{"formula": "amorphous mixed oxide of indium, gallium and zinc in the atomic proportions 1:1:2", "case": "Ga atom (bonded to 4 O; 3.69 Å from the defect) at an O vacancy (charge 0; the missing O was bonded to 2 Ga and 1 Zn; nearest metals Ga at 1.6 Å, Ga at 1.6 Å, Zn at 2.4 Å, Zn at 3.2 Å and Zn at 3.6 Å)", "xc": "DFT (r2SCAN)", "remark": "such values missed their lab check; a learned potential made the glass", "⁷¹Ga quadrupole coupling C_Q (eQV_zz/h) [MHz]": 11.9, "asymmetry parameter of the nuclear quadrupole interaction": 0.32}
{"formula": "Ga2O3 (amorphous)", "case": "Ga atom (bonded to 4 O at 1.85 to 1.87 Å), quenched sample no. 4, free of defects", "xc": "HSE06 on r2SCAN geometries", "remark": "such values missed their lab check; a learned potential made the glass", "⁷¹Ga quadrupole coupling C_Q (eQV_zz/h) [MHz]": -19.5}
{"formula": "InGaZnO4 (amorphous, quench rate = 270 K/ps)", "case": "Ga atom (bonded to 4 O at 1.82 to 1.92 Å), quenched sample no. 5, free of defects", "xc": "DFT (r2SCAN)", "remark": "such values missed their lab check; a learned potential made the glass", "⁷¹Ga quadrupole coupling C_Q (eQV_zz/h) [MHz]": 16.4, "asymmetry parameter of the nuclear quadrupole interaction": 0.16}
{"formula": "amorphous mixed oxide of indium, gallium and zinc in the atomic proportions 1:4:1", "case": "Ga atom (bonded to 4 O; 2.75 Å from the defect) at interstitial H (charge -1; as a hydroxyl; nearest metals Ga at 2.4 Å, In at 2.4 Å, Ga at 2.6 Å, Ga at 2.7 Å and Ga at 3.3 Å)", "xc": "LAK on r2SCAN geometries", "remark": "such values missed their lab check; a learned potential made the glass; metals trap two of the electrons, and in HSE06 such forms are almost never as stable as charge +1; includes a lasting rearrangement of the glass", "⁷¹Ga quadrupole coupling C_Q (eQV_zz/h) [MHz]": -16.5}
{"formula": "amorphous mixed oxide of indium, gallium and zinc in the atomic proportions 1:3:2", "case": "Ga atom (bonded to 4 O at 1.84 to 1.86 Å), quenched sample no. 5, free of defects", "xc": "HSE06 on r2SCAN geometries", "remark": "such values missed their lab check; a learned potential made the glass", "⁷¹Ga quadrupole coupling C_Q (eQV_zz/h) [MHz]": -11.0}
{"formula": "amorphous In-Ga oxide (In:Ga = 3:1)", "case": "Ga atom (bonded to 4 O; 3.48 Å from the defect) at an O vacancy holding one H (charge -1; as H on metal; the missing O was bonded to 1 In and 2 Ga; nearest metals Ga at 1.8 Å, In at 2.0 Å, Ga at 2.7 Å, Ga at 3.0 Å and Ga at 3.5 Å)", "xc": "HSE06 on r2SCAN geometries", "remark": "such values missed their lab check; a learned potential made the glass; it may ionize in a larger cell; metals trap two of the electrons, and in HSE06 such forms are almost never as stable as charge +1", "⁷¹Ga quadrupole coupling C_Q (eQV_zz/h) [MHz]": -15.3}
{"formula": "amorphous In-Ga mixed oxide with a molar In-to-Ga ratio of 2:1", "case": "Ga atom (bonded to 4 O at 1.81 to 1.88 Å) (the higher in coupling of 2 such), quenched sample no. 1, free of defects", "xc": "r2SCAN with semicore states", "remark": "such values missed their lab check; a learned potential made the glass", "⁷¹Ga quadrupole coupling C_Q (eQV_zz/h) [MHz]": 28.3}
{"formula": "amorphous In-Ga mixed oxide with a molar In-to-Ga ratio of 1:2", "case": "Ga atom (bonded to 5 O; to 6 O without the defect; 2.16 Å from the defect) at an O vacancy holding one H (charge -1; as H on metal; the missing O was bonded to 4 Ga; nearest metals Ga at 1.7 Å, Ga at 2.0 Å, Ga at 2.2 Å, Ga at 2.2 Å and Ga at 3.3 Å)", "xc": "DFT (r2SCAN)", "remark": "such values missed their lab check; a learned potential made the glass; it may ionize in a larger cell; metals trap two of the electrons, and in HSE06 such forms are almost never as stable as charge +1", "⁷¹Ga quadrupole coupling C_Q (eQV_zz/h) [MHz]": -18.5, "asymmetry parameter of the nuclear quadrupole interaction": 0.57}
{"formula": "amorphous mixed oxide of indium, gallium and zinc in the atomic proportions 1:2:1", "case": "Ga atom (bonded to 4 O at 1.82 to 1.88 Å), quenched sample no. 2, free of defects", "xc": "r2SCAN with semicore states", "remark": "such values missed their lab check; a learned potential made the glass", "⁷¹Ga quadrupole coupling C_Q (eQV_zz/h) [MHz]": 11.7}
{"formula": "amorphous In-Ga mixed oxide with a molar In-to-Ga ratio of 1:5", "case": "Ga atom (bonded to 5 O at 1.87 to 2.07 Å), quenched sample no. 1, free of defects", "xc": "DFT (r2SCAN)", "remark": "such values missed their lab check; a learned potential made the glass", "⁷¹Ga quadrupole coupling C_Q (eQV_zz/h) [MHz]": 12.2, "asymmetry parameter of the nuclear quadrupole interaction": 0.41}
{"formula": "amorphous In-Ga mixed oxide with a molar In-to-Ga ratio of 1:1", "case": "Ga atom (bonded to 4 O at 1.86 to 1.90 Å), quenched sample no. 2, free of defects", "xc": "HSE06 on r2SCAN geometries", "remark": "such values missed their lab check; a learned potential made the glass", "⁷¹Ga quadrupole coupling C_Q (eQV_zz/h) [MHz]": -10.6}
{"formula": "amorphous Ga-Zn mixed oxide with a molar Ga-to-Zn ratio of 5:1", "case": "Ga atom (bonded to 5 O; 3.28 Å from the defect) at an O vacancy (charge 0; the missing O was bonded to 2 Ga and 2 Zn; nearest metals Zn at 1.6 Å, Ga at 1.6 Å, Zn at 2.2 Å, Ga at 2.3 Å and Ga at 3.2 Å)", "xc": "DFT (r2SCAN)", "remark": "such values missed their lab check; a learned potential made the glass", "⁷¹Ga quadrupole coupling C_Q (eQV_zz/h) [MHz]": -21.7, "asymmetry parameter of the nuclear quadrupole interaction": 0.45}
{"formula": "amorphous Ga-Zn mixed oxide with a molar Ga-to-Zn ratio of 1:1", "case": "Ga atom (bonded to 4 O at 1.80 to 1.90 Å), quenched sample no. 2, free of defects", "xc": "r2SCAN with semicore states", "remark": "such values missed their lab check; a learned potential made the glass", "⁷¹Ga quadrupole coupling C_Q (eQV_zz/h) [MHz]": 15.5}
{"formula": "amorphous mixed oxide of indium, gallium and zinc in the atomic proportions 2:2:1", "case": "Ga atom (bonded to 4 O at 1.81 to 1.96 Å), quenched sample no. 2, free of defects", "xc": "DFT (r2SCAN)", "remark": "such values missed their lab check; a learned potential made the glass", "⁷¹Ga quadrupole coupling C_Q (eQV_zz/h) [MHz]": 22.6, "asymmetry parameter of the nuclear quadrupole interaction": 0.84}
{"formula": "amorphous mixed oxide of indium, gallium and zinc in the atomic proportions 3:1:1", "case": "Ga atom (bonded to 5 O at 1.88 to 2.00 Å), quenched sample no. 4, free of defects", "xc": "DFT (r2SCAN)", "remark": "such values missed their lab check; a learned potential made the glass", "⁷¹Ga quadrupole coupling C_Q (eQV_zz/h) [MHz]": -10.4, "asymmetry parameter of the nuclear quadrupole interaction": 0.78}
{"formula": "amorphous Ga-Zn oxide (Ga:Zn = 1:2)", "case": "Ga atom (bonded to 4 O at 1.81 to 1.88 Å) (the higher in coupling of 2 such), defect-free, quenched sample 1", "xc": "r2SCAN with semicore states", "remark": "such values missed their lab check; a learned potential made the glass", "⁷¹Ga quadrupole coupling C_Q (eQV_zz/h) [MHz]": 16.6}
{"formula": "amorphous mixed oxide of indium, gallium and zinc in the atomic proportions 2:1:1", "case": "Ga atom (bonded to 4 O at 1.80 to 1.90 Å), quenched sample no. 5, free of defects", "xc": "r2SCAN with semicore states", "remark": "such values missed their lab check; a learned potential made the glass", "⁷¹Ga quadrupole coupling C_Q (eQV_zz/h) [MHz]": 27.2}
{"formula": "amorphous Ga-Zn oxide (Ga:Zn = 1:5)", "case": "Ga atom (bonded to 4 O; 3.11 Å from the defect) at an O vacancy (charge +2; the missing O was bonded to 4 Zn; nearest metals Zn at 1.9 Å, Zn at 2.4 Å, Zn at 2.7 Å, Zn at 2.8 Å and Ga at 3.1 Å)", "xc": "HSE06 on r2SCAN geometries", "remark": "such values missed their lab check; a learned potential made the glass; includes a lasting rearrangement of the glass", "⁷¹Ga quadrupole coupling C_Q (eQV_zz/h) [MHz]": -18.1}
{"formula": "amorphous mixed oxide of indium, gallium and zinc in the atomic proportions 1:3:6", "case": "Ga atom (bonded to 4 O at 1.76 to 1.96 Å), quenched sample no. 1, free of defects", "xc": "r2SCAN with semicore states", "remark": "such values missed their lab check; a learned potential made the glass", "⁷¹Ga quadrupole coupling C_Q (eQV_zz/h) [MHz]": -36.5}
{"formula": "amorphous mixed oxide of indium, gallium and zinc in the atomic proportions 5:1:6", "case": "Ga atom (with a share of the trapped electrons; neighbours O at 1.81 and 1.87 Å; nearest metal In at 2.80 Å; 2.3 Å from the defect) at an O vacancy holding one H (charge -1; as H on metal; the missing O was bonded to 1 In, 1 Ga and 2 Zn; nearest metals Zn at 2.0 Å, In at 2.1 Å, Zn at 2.3 Å, Ga at 2.4 Å and Zn at 2.9 Å)", "xc": "LAK on r2SCAN geometries", "remark": "such values missed their lab check; a learned potential made the glass; it may ionize in a larger cell; metals trap two of the electrons, and in HSE06 such forms are almost never as stable as charge +1", "⁷¹Ga quadrupole coupling C_Q (eQV_zz/h) [MHz]": 50.4, "asymmetry parameter of the nuclear quadrupole interaction": 0.34}
{"formula": "amorphous In-Ga-Zn oxide (In:Ga:Zn = 1:1:4)", "case": "Ga atom (bonded to 4 O at 1.82 to 1.93 Å), defect-free, quenched sample 3", "xc": "r2SCAN with semicore states", "remark": "such values missed their lab check; a learned potential made the glass", "⁷¹Ga quadrupole coupling C_Q (eQV_zz/h) [MHz]": 14.3}
{"formula": "amorphous mixed oxide of indium, gallium and zinc in the atomic proportions 4:2:3", "case": "Ga atom (bonded to 4 O; 2.62 Å from the defect) at interstitial H (charge +1; as a hydroxyl; nearest metals Zn at 2.4 Å, Zn at 2.5 Å, Ga at 2.6 Å, In at 2.7 Å and In at 2.8 Å)", "xc": "LAK on r2SCAN geometries", "remark": "such values missed their lab check; a learned potential made the glass", "⁷¹Ga quadrupole coupling C_Q (eQV_zz/h) [MHz]": 9.7}